Simulation summary

| formula | case | functional | remark | ΔE_stack w.r.t. AbbA BccB [meV per unit cell] | vdW gap d_vdW (atomic plane to atomic plane) [Å] | electrostatic potential step Δφ across the slab (vacuum above minus below) [mV] |
|---|---|---|---|---|---|---|
| a bilayer of GaSe-type GaInTe2 (Te-Ga-In-Te from the bottom) with its upper layer shifted 1/6 of the cell's long diagonal from AbbA AbbA stacking | sites lettered from the bottom, anions in capitals, AbbA BccB is at 1/3 | r²SCAN+rVV10 | not checked against measurements | 58.77 | 3.930 | -223.4 |